First-principles data

MgTiN2 (Cm) was studied in DFT (r2SCAN), where its net spin moment equals 0.00 μB per atom. Zr<sub>11</sub>Co<sub>4</sub>Al<sub>9</sub> (Cmmm) was studied in DFT (r2SCAN), where its net spin moment equals 0.00 μB per atom. Within DFT (r2SCAN), chalcopyrite MgSnAs<sub>2</sub> is found to have a net spin moment of 0.00 μB per atom. Within DFT (r2SCAN), Na<sub>2</sub>Pt<sub>3</sub>In (R-3m) is found to have a net spin moment of 0.00 μB per atom. NbNiTe5 (Cmcm) was studied in r2SCAN+rVV10, where its net spin moment equals 0.00 μB per atom. Within DFT (r2SCAN), BaSn<sub>3</sub>O<sub>4</sub> (P-3) is found to have a net spin moment of 0.00 μB per atom. Within r2SCAN+rVV10, Y<sub>2</sub>GeO<sub>2</sub> (I4/mmm) is found to have a net spin moment of 0.00 μB per atom. CuAu-ordered CuGaTe<sub>2</sub> was studied in DFT (r2SCAN), where its net spin moment equals 0.00 μB per atom. Cu16Fe8SbSi7Se32 (C2) was studied in DFT (r2SCAN) (remark: the magnetic order is undecided), where its net spin moment equals 0.02 μB per atom. Within r2SCAN+rVV10, Ca<sub>2</sub>Zn<sub>6</sub>Al (P-3m1) is found to have a net spin moment of 0.00 μB per atom. Mg<sub>8</sub>Cd<sub>7</sub>SnTe<sub>8</sub>Se<sub>8</sub> (P1) was studied in HSEsol, where its net spin moment equals 0.00 μB per atom. Within DFT (r2SCAN), Ba<sub>3</sub>Hf<sub>2</sub>O<sub>7</sub> (I4/mmm) is found to have a net spin moment of 0.00 μB per atom. Within r2SCAN+rVV10, BaGaF5 (P212121) is found to have a net spin moment of 0.00 μB per atom. Ta<sub>2</sub>Cu (I4/mcm) was studied in DFT (PBEsol), where its net spin moment equals 0.00 μB per atom. Within r2SCAN+rVV10, Li<sub>2</sub>ZnSnTe<sub>4</sub> (I-42m) is found to have a net spin moment of 0.00 μB per atom. NiRhGe<sub>2</sub> (P2<sub>1</sub>/m) was studied in DFT (r2SCAN), where its net spin moment equals 0.00 μB per atom.